Computed values

At the r2SCAN meta-GGA level, rhombohedral ScFeCo2(10-14) surface (No. 166) shows an electron work function of 3.49 eV.
At the DFT (PBEsol) level, Sc2Zr5O13 (R3) shows a bulk modulus B_0 of 208 GPa.
According to r2SCAN meta-GGA, orthorhombic Na2Zn3 (No. 71) has a crystal density of 3.76 g/cm3, a decomposition energy ΔE_d (compound minus competing phases) of 47 meV/atom, a cohesive energy of 1.34 eV atom⁻¹ and a D(E_F) of 0.29 per eV per atom.
According to HSE06 hybrid DFT, CuNbO3 (Cmcm) has a total magnetic moment per atom of 0.00 μ_B/atom.
At the r2SCAN meta-GGA level, orthorhombic Ca3Pt2P3(170) surface (No. 63) shows an electron work function of 3.45 eV.
According to r2SCAN meta-GGA, NaLiCdO2 (P3m1) has a cell volume per atom of 12.3 Å^3/atom.
At the r²SCAN+rVV10 level, rhombohedral Y3N2 (No. 166) shows a modulus of rigidity (G) of 50 GPa and a Young's modulus (Y) of 128 GPa.
At the DFT (PBEsol) level, HfVGa (I4/mmm) shows an area-weighted mean surface energy from the Wulff construction of 2.19 J m⁻², a dominant facet family's share of the equilibrium crystal shape (ECS) area of 19 %, an equilibrium morphology flatness of 1.08, an elongation of the equilibrium crystal shape of 1, a particle sphericity from the Wulff construction of 0.95 and an E_f of a 5 nm nanoparticle of -0.090 eV atom⁻¹.
According to HSE06 hybrid DFT, monoclinic ZrV15P64 (No. 5) has a computed bandgap energy of 0.41 eV.
At the r2SCAN meta-GGA level, hexagonal YSi2 shows an elongation of the equilibrium crystal shape of 1.08, an equilibrium morphology flatness of 1, an area-weighted mean surface energy from the Wulff construction of 0.618 J m⁻², an E_f of a 5 nm nanoparticle of -0.454 eV atom⁻¹ and a particle sphericity from the Wulff construction of 0.94.
At the r2SCAN meta-GGA level, Cd2SiO4 (Fddd) (no spin) shows a crystal density of 6.01 g/cm3 and a cohesive energy of 4.67 eV atom⁻¹.
At the r²SCAN+rVV10 level, orthorhombic Sc5Ga3(011) surface (No. 55) (remark: perhaps lowered by a distortion) shows a surface energy per unit area of 1.67 J m⁻².
At the DD-r²SCANH with spin-orbit coupling level, tetragonal Cu2ZnSnS4 (No. 82) shows a computed bandgap energy of 1.21 eV.
At the the study of a defect (r²SCAN+rVV10, along one configuration coordinate) level, a Zn dopant on an In site (Zn_In) in orthorhombic BaIn2Te4 (No. 66) shows a Huang–Rhys parameter S of the defect center of 29.1 and a width of the acceptor-related luminescence band at room temperature of 0.337 eV.
According to r2SCAN meta-GGA, monoclinic Na2IrO3(10-1) surface (No. 12) has an ionisation energy of 3.35 eV.
According to HSE06 hybrid DFT, NaFeSnO4 (Pmc21) has a formation enthalpy of -1.72 eV atom⁻¹.
According to r2SCAN meta-GGA, SmZn2Al2 (I4/mmm) (remark: 4f moments left out) has a total magnetic moment per atom of 0.00 μ_B/atom.
According to RPBE, tetragonal TaSiAs(001) surface (No. 129) has a RPBE adsorption energy of O of 1.63 eV, an adsorption energy of CO calculated with the RPBE functional of -0.26 eV and an O adsorption energy minus CO adsorption energy (RPBE) of 1.89 eV.
At the r2SCAN meta-GGA level, orthorhombic BaAg2SiS4 (No. 23) shows a formation enthalpy of -1.07 eV atom⁻¹.
At the r2SCAN meta-GGA level, tetragonal CuAuSn (No. 139) shows a cell volume per atom of 18.1 Å^3/atom.
At the r2SCAN meta-GGA level, monoclinic Mn2Au5 (No. 12) (remark: 61% if the elements aren't told apart) shows a dominant facet family's share of the equilibrium crystal shape (ECS) area of 32 %.
According to r²SCAN+rVV10, orthorhombic Cd3TeSe2 (No. 36) has a total magnetic moment per atom of 0.00 μ_B/atom.
At the r²SCAN+rVV10 level, the (110) surface of C6O2F4 (P21/c) shows a surface energy per unit area of 0.19 J m⁻².
At the r²SCAN+U+rVV10 level, trigonal Ni7MnO16(0001) surface (No. 164) shows a surface energy per unit area of 0.20 J m⁻².
At the RPBE against the same mixture relaxed again level, cubic Zr3V3C (No. 227) (compare: mixture) shows a RPBE energy relative to the mixture of competing phases of 72 meV/atom.
At the r²SCAN+rVV10 level, the (100) surface plane of galena (PbS) (No. 225) shows a surface energy per unit area of 0.39 J m⁻².
At the r2SCAN meta-GGA level, orthorhombic TlPdSe (No. 62) shows a total magnetic moment per atom of 0.00 μ_B/atom.
According to HSE06 hybrid DFT, orthorhombic RuW23N48 (No. 21) has a computed bandgap energy of 0.94 eV.
According to r2SCAN meta-GGA, tetragonal La3Mg3Ru2(001) surface (No. 123) has a non-dissociative H2O adsorption energy with the r2SCAN functional of -0.73 eV.
According to r2SCAN meta-GGA, Pd4Se (P-421c) has a cell volume per atom of 15.8 Å^3/atom.
According to r²SCANh, cubic Mg15PtS16 (No. 229) has a maximum atomic magnetic moment μ_max of 1.04 Bohr magnetons and a magnetization of 0.00 T.
According to G0W0 with spin-orbit coupling, Mg2P2Se6 (R-3) has a computed bandgap energy of 3.60 eV.